DFT results

| compound | space group | case | theory | remark | result |
|---|---|---|---|---|---|
| fluoro-tremolite Ca2F2Mg5O22Si8 | - | electron carriers | HSE06 + spin-orbit coupling | - | thermoelectric power at 300 K and a carrier density of 1e+18 cm⁻³ -397 μV/K; thermoelectric power at 300 K and a carrier density of 1e+19 cm⁻³ -207 μV/K; thermoelectric power at 300 K and a carrier density of 1e+20 cm⁻³ -64 μV/K |
| In2MgSe2Te2 | C2 | electron carriers | r2SCAN + spin-orbit coupling | - | thermoelectric power at 300 K and a carrier density of 1e+18 cm⁻³ -281 μV/K; thermoelectric power at 300 K and a carrier density of 1e+19 cm⁻³ -113 μV/K; thermoelectric power at 300 K and a carrier density of 1e+20 cm⁻³ -45 μV/K |
| CsMgAsO4·6H2O | F-43m | holes | HSE06 + spin-orbit coupling | The holes are so heavy that they may hop rather than move in bands, which the calculation assumes | thermoelectric power at 300 K and a carrier density of 1e+18 cm⁻³ 777 μV/K; thermoelectric power at 300 K and a carrier density of 1e+19 cm⁻³ 578 μV/K; thermoelectric power at 300 K and a carrier density of 1e+20 cm⁻³ 380 μV/K; thermoelectric power at 300 K and a carrier density of 1e+21 cm⁻³ 184 μV/K |
| HORb | Cmc21 | electron carriers | HSE06 + spin-orbit coupling | - | thermoelectric power at 300 K and a carrier density of 1e+18 cm⁻³ -378 μV/K; thermoelectric power at 300 K and a carrier density of 1e+19 cm⁻³ -190 μV/K; thermoelectric power at 300 K and a carrier density of 1e+20 cm⁻³ -57 μV/K |